HSE06 gives Er incorporated on the Al sublattice in ordered AlSb0.125As0.875 in #216 (ordered alloy, 16e, As×4 at 2.48 Å on average) a r_min(Er–As), charge state q = 0 of 2.73 Å and an off-center displacement of Er (charge state 0) of 0.06 Å.
HSE06 gives Er incorporated on the Al sublattice in ordered AlSb0.75As0.25 in #215 (atomically ordered alloy) a r_min(Er–As), charge state q = 0 of 2.75 Å and an off-center displacement of Er (charge state 0) of 0.20 Å.